Within DFT (r2SCAN), a free-standing 0.72 nm thick (110) film of Al3Sc (Pm-3m) (5 atomic layers, both faces Al-terminated, with 4.2 O atoms/nm² adsorbed in an ordered layer on the top face) is found to have a vertical distance of oxygen above the slab's uppermost atom of 0.41 Å and a shortest O–Al adsorbate–substrate distance of 1.76 Å.
Within DFT (r2SCAN), a free-standing 1.07 nm thick (111) film of NiAl (Pm-3m) (13 atomic layers, both faces Al-terminated, with 7.1 O atoms/nm² adsorbed in an ordered layer on the top face) is found to have a vertical distance of oxygen above the slab's uppermost atom of 0.32 Å, a shortest O–Ni adsorbate–substrate distance of 1.99 Å and a shortest O–Al adsorbate–substrate distance of 2.05 Å.